- La3PtPd8 (R-3m): GGA-PBEsol bulk modulus K 139 GPa